Calculated properties

Na1 Sb1 Sn1 (P4/nmm); revTPSS; ΔHf: -0.16 eV atom⁻¹
Cd1 Na1 P1 (P63mc); DFT (LDA); ΔHf: -0.26 eV atom⁻¹
Cu1 Ir1 Ni1 Ru1 (F-43m); vdW-DF-cx (remark: doubtful: it includes the strain energy of another functional's geometry); ΔHf: 0.29 eV atom⁻¹
C2 Hf1 Si1 (P-4m2); DFT (LDA); ΔHf: 0.04 eV atom⁻¹
Al2 Cu1 O4 (Fd-3m); DFT (r2SCAN); ΔHf: -2.56 eV atom⁻¹; vs measured: formation enthalpy -1823 kJ/mol (298 K)
Fe1 Mn1 Ni1 Pt1 (Cmmm); DFT (LDA); ΔHf: -0.04 eV atom⁻¹
Ba1 Si2 (Pnma); optB88-vdW (remark: doubtful: it includes the strain energy of another functional's geometry); ΔHf: -0.46 eV atom⁻¹; vs measured: formation enthalpy -36.6 kcal/mol, or -0.529 eV/atom (298 K)
Na2TaNbO6 (R-3); DFT (LDA) (remark: doubtful: it includes the strain energy of another functional's geometry); ΔHf: -2.87 eV atom⁻¹
B2Al3P4As (R3m); DFT (r2SCAN); ΔHf: -0.29 eV atom⁻¹
C2 Ca1 Tl2 (P-3m1); rev-vdW-DF2; ΔHf: 0.92 eV atom⁻¹
Na2Li2Se3O (P3m1); r2SCAN+D4 (remark: doubtful: it includes the strain energy of another functional's geometry); ΔHf: -0.97 eV atom⁻¹
Mo1 P4 Ta1 W2 (Amm2); MS2; ΔHf: -0.54 eV atom⁻¹
B6 Ba1 (Pm-3m); DFT (PBE); ΔHf: -0.41 eV atom⁻¹; vs measured: formation enthalpy -79.6 kcal/mol, or -0.493 eV/atom (298 K)
Cd1 S2 Sn1 (P4/nmm); rev-vdW-DF2; ΔHf: -0.36 eV atom⁻¹
Ga2 In1 P3 (Cm); PET-MAD-S 1.6+D3(BJ) (machine-learned potential); ΔHf: -0.43 eV atom⁻¹
Sr2Ag2AsSb (P-6m2); PET-MAD-S 1.6 (machine-learned potential); ΔHf: -0.89 eV atom⁻¹